crystal	case	functional	remark	result
crystalline VWC2 on amorphous ZrO2 with 4.5 O/nm² between them	-	r2SCAN	a learned potential made the glass	workfunction of the detached gate metal 5.387 eV
Sr4As2O (110) deposited on ScPtSb (110)	-	r²SCAN+rVV10 with HSE06 band edges	-	VBO (Sr4As2O − ScPtSb) -1.08 eV; CBO (Sr4As2O − ScPtSb) -0.10 eV
Zr substituting for Ti at the C49-TiSi2(021)/Si(110) interface	2D concentration of 1.19×10¹⁴ atoms per cm²	r2SCAN	an idealized interface; this method failed its lab check	electron barrier change due to interface doping, ΦBn(doped) − ΦBn(clean) -0.02 eV
Ir3Si4 (100) on Pr2O2Te (101)	-	r²SCAN+rVV10	-	minimum distance across the interface d_min 1.67 Å; interfacial dipole energy 2.63 eV
SrF2 (111) on Ni (111)	-	r²SCAN+rVV10	this method missed its lab check	electronic contribution to the film's out-of-plane dielectric constant 2.18
La contact to In2AsP (001)	-	r²SCAN with HSE06 band edges	this method failed a lab check: a barrier's change between two contacts on one III–V crystal; this method failed a lab check: a barrier's change between two nitrides or other such compounds on Si or Ge	barrier height ΦBn -0.45 eV; barrier height ΦBp 1.20 eV
Ba2ZrS4 (001) deposited on AlInAs2 (112) [zincblende (110)]	-	r²SCAN+rVV10 with HSE06 band edges	-	VBO (Ba2ZrS4 − AlInAs2) -1.04 eV; CBO (Ba2ZrS4 − AlInAs2) -1.07 eV
ZnSe (110) deposited on CuInS2 (110)	-	r²SCAN+rVV10 with HSE06 band edges	this method missed its lab check	CBO (ZnSe − CuInS2) 0.79 eV